First-principles data

| compound | case | method | remark | result |
|---|---|---|---|---|
| NiCl2(10-14) with an extra NiCl2 formula unit | added Ni atom (originally bonded to 4 Cl) carrying 1 en (en = ethylenediamine), surface unit cell of 1.44 nm² | r²SCAN+rVV10 | - | q_Bader(Ni) 1.11 e; Q_Bader(ligands, total) 0.27 e; Ni atom outward displacement 0.63 Å; shortest bond distance from the Ni atom to the surface 2.29 Å; number of bonds anchoring the nickel atom to the surface that remain 3 |
| In-Ga-Zn oxide (amorphous, 3:1:2 metal atomic ratio) | 14 non-hydroxyl O atoms (those within 4 Å of the defect) at interstitial H (charge +1; as a hydroxyl; nearest metals In at 2.4 Å, In at 2.4 Å, Ga at 2.4 Å, Zn at 2.6 Å and Zn at 3.2 Å) | r2SCAN | not checked against measurements; a learned potential made the glass; without the cell's charged background, about 0.2 eV higher per unit of positive charge | average defect-induced change in the initial-state O 1s binding energy of the same atoms 0.16 eV |
| bilayer of GaSe-type GaInSe2 (Se-Ga-In-Se from the bottom) on ZrSe2 midway between AbC AbbA and AbC BccB stacking | stacking sequence read from the bottom up, capital letters denote anions, lattice-matched by strain | rev-vdW-DF2 in Quantum ESPRESSO on VASP's geometries | not checked against measurements; sensitive to the choice of valence shells | energy relative to AbC AbbA stacking 24.24 meV per unit cell |
| bare TiN(100) | surface Ti atom (bonded to H and 5 N; 0.1 Å above the adsorbate-free surface's top heavy atom; one of 2 alike) beside the adsorbed product of the step B2H6 → H* + B2H5* (B2H6 dissociates at its B-H bond), coverage 0.86 per nm² | RPBE ΔSCF on r²SCAN+rVV10 geometries | its lab check passed, but had no case like this; the product may have lower forms | Ti 2p3/2 chemical shift referenced to the substrate's own Ti 2p3/2 line 0.19 eV |